Computed values

amorphous InGaZnO4 (cooled at 3 K/ps), O atom (bonded to 2 Ga and 2 Zn; to 1 Ga and 2 Zn without the defect; 2.33 Å from the defect) at an O vacancy holding one H (charge +1; as H on metal; the missing O was bonded to 2 Ga and 2 Zn; nearest metals Zn at 1.6 Å, Zn at 2.2 Å, Ga at 2.3 Å, Ga at 2.6 Å and Ga at 3.5 Å) by r²SCAN (remark: such values missed their lab check; a learned potential made the glass) → ¹⁷O QCC (C_Q) -1.28 MHz, asymmetry η_Q of the quadrupole coupling tensor 0.47